Calculated properties

Calculations on Sr₃MgO₄ in Pm3̄m with TASK yield a calculated band gap of 4.44 eV.
With HSE06 hybrid DFT, we obtain for Ti₅Co₂ in C2/c (+1% uniaxial strain along [010]) a calculated band gap of 0.00 eV.